Hf3Ti2W in Cmmm, no. 65 by LDA (remark: doubtful: the cell and its end members may not have kept one structure) -> Ti5W–Hf5W mixing energy (Cmmm endmembers as reference) 35.14 meV per atom